First-principles data

We ran RPBE on rescaled rev-vdW-DF2 geometries on inward hopping of H atoms at the stepped (211) facet of Rh (weakest-bound atom of a 9.9 atoms/nm² H adlayer (7 per supercell), from its preferred adsorption site to its preferred subsurface site in the top 2.15 Å, others still adsorbed) (remark: not checked against measurements; the saddle leads to a state with another adatom moved) and found that its overall classical barrier height (ZPE excluded) is 0.69 eV.

When the etch step *OH + *OH → *O + H2O(g) (H2O forming from OH and a neighbouring OH; once the site has reacted with 2 HCl) on bare rutile SnO2(110) slab (lateral cell size: 1.29 nm²) is calculated with HSE06-D3(BJ)//r²SCAN+rVV10 (remark: not checked against measurements; a better way to the gas may need less; sensitive to the slab's thickness; the initial surface may have a lower form), the overall Ea (max. rise from any state to a later one, incl. desorption) is 3.53 eV.

We ran HSE06-D3(BJ)//r²SCAN+rVV10 with a CCSD(T) cluster correction on the etch step (*O)2SiF2 + HCl(g) + NH3(g) → (*O)SiClF2 + *OH + NH3(g) (HCl breaking the Si-O back bond, with NH3 as the proton's relay) on OH-terminated α-quartz SiO2(0001) (geminal silanols, 9.7 OH/nm²) (lateral cell size: 1.44 nm²) (remark: r2SCAN+rVV10 missed its lab check on barriers; a better way to the gas may need less; a higher saddle may lie on the way; a proton is already shared or passed in the adsorbed state; the saddle covers only a later part of the step) and found that its overall Ea (max. rise from any state to a later one, incl. desorption) is 2.13 eV.

When the ligand transfer F* + Hhfac → hfac* + HF, which hands hfac to the added Ga atom (originally bonded to 6 F) on GaF3(01-12) with an extra GaF3 formula unit (in-plane supercell area: 2.01 nm2) is calculated with RPBE//r²SCAN+rVV10 (remark: r2SCAN+rVV10 missed its lab check on barriers; a bond has opened before the start, over an unknown barrier; a lower path may exist; a more strongly bound state lies off this path; a surface atom is also pulled from its site; the barrier may be largely the molecule's release from another site), the overall activation barrier including product desorption (maximum energy increase from any state to a subsequent one) is 0.74 eV.

We ran rev-vdW-DF2 on inward diffusion of Si at the Ir(111) surface (1.7 Si atoms/nm², from its most stable site on the surface to that 2.15 to 4.3 Å deep) (remark: not checked against measurements; the saddle leads to a state with a displaced host atom) and found that its overall classical barrier height (ZPE excluded) is 4.81 eV and its zero-point vibrational energy (ZPVE) correction to the barrier height is 0.02 eV.

When the ligand transfer F* + AlCl2(CH3) → Cl* + AlFCl(CH3), which hands Cl to a top Zr atom (originally bonded to 5 F and 3 O) on fluorine-terminated m-ZrO2(-111) with a F surface density of 18.0 nm⁻² (in-plane supercell area: 1.33 nm2) is calculated with RPBE//r²SCAN+rVV10 (remark: r2SCAN+rVV10 missed its lab check on barriers; a higher saddle may lie on the way; a more strongly bound state lies off this path; the barrier may be largely the molecule's release from another site; the starting site has a lower form; the surface is metastable, as it has a lower form), the overall activation barrier including product desorption (maximum energy increase from any state to a subsequent one) is 0.34 eV.

We ran r²SCAN+rVV10 on rescaled rev-vdW-DF2 geometries on out-diffusion of boron at the (110) face of niobium (1.6 at./nm² of B, subsurface-to-surface migration between the most stable sites, starting depth up to 2.15 Å) (remark: not checked against measurements) and found that its overall classical barrier height (ZPE excluded) is 0.95 eV.

When out-diffusion of hydrogen at the (111) face of palladium (6 H adatoms per cell (10.1 nm⁻²), the most weakly bound one resurfacing from its preferred site at most 2.15 Å deep to its preferred surface site while the rest remain adsorbed) is calculated with r²SCAN+rVV10 on rescaled rev-vdW-DF2 geometries (remark: not checked against measurements), the overall classical barrier height (ZPE excluded) is 0.03 eV.

When inward diffusion of Cl at the Si-terminated PtSi(011) surface (axes b < a < c, 1.3 Cl atoms/nm², from its most stable site on the surface to that 2.37 to 4.73 Å deep) is calculated with r²SCAN+rVV10 on rescaled rev-vdW-DF2 geometries (remark: not checked against measurements; the saddle leads to a state with a displaced host atom), the overall classical barrier height (ZPE excluded) is 7.29 eV.

When the etch step *GaF + *NH + HF(g) + HF(g) → *GaF-F + *NH-H + HF(g) (HF splitting its H-F bond over GaF and NH, with a second HF as the proton's relay) on GaN(10-10) surface with one terminal Ga-F bond per top-layer Ga and one terminal N-H bond per top-layer N (lateral cell size: 0.99 nm²) is calculated with rev-vdW-DF2//r²SCAN+rVV10 (remark: not checked against measurements; a better way to the gas may need less; a higher saddle may lie on the way; a lower path may exist; the saddle covers only a later part of the step), the overall Ea (max. rise from any state to a later one, incl. desorption) is 2.36 eV.

We ran HSE06-D3(BJ)//r²SCAN+rVV10 on the etch step (*P)2(*PH)GaBr → the surface without it + GaBr(g) (GaBr leaving; once the site has reacted with 1 HBr) on GaP(110) at zero adsorbate coverage (in-plane supercell area: 1.25 nm2) (remark: not checked against measurements; a spin crossing wasn't calculated; it's only for a move to another site; the saddle may be that of another motion) and found that its overall activation barrier including product desorption (maximum energy increase from any state to a subsequent one) is 3.53 eV.

We ran ωB97M-V//r²SCAN+rVV10 on the reaction O-H* + Fe(iPr-amd)2 → O-Fe(iPr-amd)* + HiPr-amd (first ligand exchange; iPr-amd = N,N'-diisopropylacetamidinato) on hydroxylated monoclinic HfO2(-111), with 2.3 terminal OH and 2.3 bridging OH per nm² (1.31 nm² cell) (remark: r2SCAN+rVV10 missed its lab check on barriers) and found that its effective energy barrier including the desorption step (largest climb from any state to any later state) is 1.58 eV.